According to r2SCAN+rVV10 shifted to the HSE06 gap, Cs₂MgBe₂Se₄ (space group #12) has a RI at 589 nm (close to the ab-plane normal) of 2.27, a refractive index along the b axis at 589 nm of 2.29 and a n(589 nm) at 7° from the a axis of 2.30.
At the r2SCAN+U shifted to the HSE06 gap level, La₃Ti₄O₁₂ (space group #62) shows a real part of the refractive index for E ∥ a at 589 nm of 2.10, a refractive index along the b axis at 589 nm of 1.88 and a refractive index n in the crystallographic c direction at λ = 589 nm of 2.13.
According to r2SCAN+rVV10 shifted to the HSE06 gap, Ba₂GaSbS₅ (space group #36) has a real part of the refractive index for E ∥ a at 589 nm of 2.88, a refractive index along the b axis at 589 nm of 2.66 and a refractive index n in the crystallographic c direction at λ = 589 nm of 2.74.
At the r2SCAN+U shifted to the HSE06 gap level, V₉O₁₇ (space group #1) shows a refractive index for 589 nm light polarised at an angle of 21° to the b-axis of 2.34, a n(589 nm) at 40° from the a axis of 2.49 and a 589 nm refractive index for polarization 52° off the c-axis of 2.77.
According to r2SCAN shifted to the HSE06 gap, Tl(NO₃)₂ (space group #1) has a 589 nm refractive index for polarization 53° off the c-axis of 1.73, a refractive index for 589 nm light polarised at an angle of 14° to the b-axis of 1.78 and a 589 nm refractive index for polarization 40° off the c-axis of 1.80.
According to r2SCAN+U shifted to the HSE06 gap, LaCuZnFeO₆ (space group #7) has a refractive index at 589 nm normal to the ab plane of 2.99, a refractive index along the b axis at 589 nm of 4.17 and a real part of the refractive index for E ∥ a at 589 nm of 4.07.
At the r2SCAN+rVV10 shifted to the HSE06 gap level, LaAuSnTe3 (space group P21/m) shows a n(589 nm) at 35° from the a axis of 4.59, a refractive index along the b axis at 589 nm of 4.65 and a 589 nm refractive index for polarization 24° off the c-axis of 4.98.
At the r2SCAN shifted to the HSE06 gap level, Li₅Cu₃O₆ (space group #1) shows a n(589 nm) at 39° from the a axis of 1.78, a refractive index for 589 nm light polarised at an angle of 24° to the b-axis of 2.48 and a 589 nm refractive index for polarization 48° off the c-axis of 4.41.
According to r2SCAN shifted to the HSE06 gap, Ca₂AuN (space group #166) has a n_o(589 nm) of 4.24 and a refractive index n in the crystallographic c direction at λ = 589 nm of 3.78.
According to r2SCAN+U shifted to the HSE06 gap, Cs₂WOF₅ (space group #107) has a n_o(589 nm) of 1.55 and a refractive index n in the crystallographic c direction at λ = 589 nm of 1.67.
According to r2SCAN+rVV10 shifted to the HSE06 gap, NaP₁₅ (space group #2) has a 589 nm refractive index for polarization 50° off the c-axis of 3.09, a 589 nm refractive index for polarization 42° off the c-axis of 3.22 and a refractive index for 589 nm light polarised at an angle of 44° to the b-axis of 3.60.
At the r2SCAN shifted to the HSE06 gap level, CsAgSiO₃ (space group #12) shows a n(589 nm) at 12° from the a axis of 1.64, a 589 nm refractive index for polarization 16° off the c-axis of 1.71 and a refractive index along the b axis at 589 nm of 1.76.
At the r2SCAN shifted to the HSE06 gap level, Li₂CaMg₂Si₂ (space group #166) shows a n_o(589 nm) of 5.40 and a refractive index n in the crystallographic c direction at λ = 589 nm of 5.60.
According to r2SCAN+U shifted to the HSE06 gap, Co2CrV3(PO4)6 (space group P1) has a 589 nm refractive index for polarization 18° off the c-axis of 1.53, a n(589 nm) at 44° from the a axis of 1.71 and a refractive index for 589 nm light polarised at an angle of 47° to the b-axis of 1.79.
According to r2SCAN+rVV10 shifted to the HSE06 gap, C2H8NO2P (space group P21/c) has a n(589 nm) at 40° from the a axis of 1.60, a 589 nm refractive index for polarization 31° off the c-axis of 1.62 and a refractive index along the b axis at 589 nm of 1.62.
At the r2SCAN shifted to the HSE06 gap level, K₂Pu₃O₈(SeO₃)₂ (space group #2) shows a 589 nm refractive index for polarization 6° off the c-axis of 1.92, a refractive index for 589 nm light polarised at an angle of 41° to the b-axis of 2.00 and a n(589 nm) at 22° from the a axis of 2.07.